## AlInCu2Ni2Ti2 (space group P-4m2, tetragonal), Ti-site W (W_Ti) (14-fold site), 1/8 substitution
r2SCAN+SOC results
remark: doubtful: it includes the strain energy of another functional's geometry
ΔE_sub: 2.04 eV